When GaAs (F-43m) (under a constant hydrostatic pressure of 4 GPa, in shear on (111) along [11-2], other stresses relaxed, stress and strain counted from the hydrostatic state) is calculated with r2SCAN meta-GGA, the minimum Ga–As distance at maximum stress among atoms that are neighbors in the unstrained crystal is 2.41 angstrom and the max. Ga-As interatomic distance at max. stress (zero-strain neighbor list) is 2.47 angstrom.